DFT results

r2SCAN+rVV10 run on MnPt(001)/PbZrO3(001) stack finished: shortest distance across = 2.05 Å, interface dipole = 2.09 eV
r2SCAN+rVV10 with HSE06 band edges run on Sr3Ti2O7(001)/hexagonal MoS2(0001) interface, coincidence cell 2 finished: valence offset (film less substrate) = 0.199 eV, conduction offset (film less substrate) = 2.21 eV
r2SCAN+rVV10 run on CaZnF4(001)/monoclinic BiVO4(010) stack finished: work of separation = 1.30 J/m², shortest distance across = 2.43 Å, interface dipole = -0.275 eV
HSE06 + spin-orbit coupling run on Ge/Al0.0625Ga0.9375As heterojunction, (110) orientation, at the in-plane lattice constant of GaAs (remark: this method failed a lab check: barrier for electrons) finished: electron barrier from the first layer into the second = 0.0380 eV
r2SCAN+rVV10 run on Nd2O2S(01-11)/Si(100) stack, coincidence cell 3 finished: work of separation = 1.08 J/m², shortest distance across = 1.71 Å, interface dipole = -1.64 eV
r2SCAN+rVV10 run on P63/mmc Zn(0001) on P-3m1 La2O3(0001), fit 2 finished: shortest distance across = 2.20 Å, interface dipole = 1.40 eV
r2SCAN+rVV10 with HSE06 band edges run on Ta(110)/CuGaSe2(101) stack (remark: this method failed a lab check: a barrier's change between two metals on one substrate) finished: electron barrier = 0.460 eV, hole barrier = 0.904 eV
r2SCAN+rVV10 run on P63mc CdS(11-20) on P63/mmc K3As(0001) finished: work of separation = 1.03 J/m², shortest distance across = 2.50 Å, interface dipole = 2.42 eV